DFT results

formula, symmetry, case, functional, remark, result
Ag2CdGeSe2Te2, "C2, no. 5", -, r2SCAN, -, minimum first-shell distance around Ag 2.630 Å; longest center-to-vertex distance in the Ag coordination polyhedron 2.783 Å
AuHfNb2, "P4/mmm, no. 123", -, r2SCAN, without LO-TO splitting, highest-frequency Γ mode without LO–TO splitting 173 cm^-1
double perovskite Ba2NbO6Sc, -, -, vdW-DF3-opt2, -, volume per atom 14.0 Å3/atom
PbS3SeSn3, "Pmmm, no. 47", -, r2SCAN, -, density ρ 5.979 g/cm³; average nearest-neighbor distance 2.920 Å; cell parameter a 4.163 Å; lattice parameter b 5.917 Å; length of lattice vector c 8.328 Å; average bond length from Pb to its 6 closest atoms 2.973 Å
Al3As2P, "P3m1, no. 156", +2% axial strain in the [1-100] direction, PET-OMAD-S (machine-learned potential), -, mean phonon thermal conductivity κph at a temperature of 300 K 42.74 W/m-K; lattice contribution to the thermal conductivity normal to the c axis at room temperature 47.81 W/m-K; c-axis κ_lat at room temperature 32.58 W/m-K; direction-averaged lattice contribution to the thermal conductivity at room temperature with every element isotopically pure 42.74 W/m-K
ordered Sc0.25In0.25Al0.5N, "C2/m, no. 12", -, PET-OMat-S (machine-learned potential), -, bulk modulus B 199 GPa
Al2CuSc3, "P4/mmm, no. 123", -, HISS, -, mean density of states in a window of roughly ±0.2 eV centred on EF 0.387 states/eV per atom
BiGe2SbSe5, "Cm, no. 8", -1% axial strain in the [100] direction, GW (G0W0@HSE06), -, "calculated direct gap Eg,dir 0.510 eV"
Sb2B3P4As, R3m, -, HSE06, -, volume per atom 18.3 Å3/atom
Mg4STe3, Cm, -, HSE06, -, E_form -1.14 eV/atom
Sc2Ge, P4/nmm, -, rev-vdW-DF2, -, E_form -0.72 eV/atom
HfVW, "P3m1, no. 156", in the unit cell of TiVW, r2SCAN, -, "ρab (phonon-limited, 300 K) 28.88 μΩ·cm; phonon-limited resistivity along the c axis at room temperature 20.96 μΩ·cm; λe-ph 0.790; electron mean free path at room temperature 3.563 nm"
AlAsPSc, "P3m1, no. 156", -, r2SCAN, -, density ρ 3.021 g/cm³; average nearest-neighbor distance 2.461 Å; cell parameter a 4.084 Å; length of lattice vector c 13.53 Å; average Sc-site bond length (4 nearest neighbors) 2.570 Å
GaMg6Zn, "Pm-3, no. 200", -, LDA, -, volume per atom 19.1 Å3/atom
Li2O3Sn, "Cmmm, no. 65", +2.4% axial strain along [100] at fixed cross-section, PET-OMat-S (machine-learned potential), -, strain energy per atom 4.520 meV atom⁻¹; uniaxial stress σ (positive in tension) 5.359 GPa
Na6OTe2, "P-3m1, no. 164", -, evGW0@r2SCAN, -, "calculated direct gap Eg,dir 3.019 eV"